First-principles data

1. Ti3GaAl2(100) slab (space group C2/m, monoclinic), 12.6 Å thick film: PBEsol calculated band gap Eg 0.0 eV
2. Cs2OsO2Cl4 (space group I4/mmm, tetragonal), Cl-site S, 6.25% S doping: PBEsol total magnetic moment per cell 1 μB, max. atomic spin moment ms 0.353 μB
3. PdAuSn6Sb2 (space group C2): PET-MAD-S 1.6 (machine-learned potential) wavenumber of the lowest-lying optical phonon at the Brillouin zone centre (negative if imaginary) 19.88 cm^-1
4. TiTaCN(11-20) slab (space group R3m, rhombohedral), 4.6 Å thick film: optB88-vdW (remark: doubtful: it includes the strain energy of another functional's geometry) E_surf 3.4 J/m2
5. Ta2W3Si10(100) slab (space group C2/m, monoclinic), 12.5 Å thick film: r2SCAN+rVV10 (remark: doubtful: it includes the strain energy of another functional's geometry) E_surf 2.6 J/m2
6. LaZrAs(100) slab (space group P4/nmm, tetragonal), 10.4 Å thick film: mBEEF (remark: doubtful: it includes the strain energy of another functional's geometry) E_surf 1.2 J/m2
7. Ac3La (space group Pm-3m, cubic): r2SCAN N(E) within ~0.4 eV of EF 1.572 states/eV per atom, G_VRH 9.61 GPa, Young's modulus (Voigt–Reuss–Hill average) 25.18 GPa, ΔH_mix from the Fm-3m end members Ac and La 7.499 meV per atom, VRH Poisson's ratio 0.311, speed of sound (longitudinal, polycrystalline) 2.119 km s⁻¹
8. CdZnS2 (space group P3m1, trigonal), neutral vacancy on the Zn sublattice (site 1 of 3), 36-site supercell: LDA (remark: doubtful: the moment doesn't fit the electron count, so bands are partly filled on this k-mesh) total magnetic moment per cell 0.826 μB, max. atomic spin moment ms 0.085 μB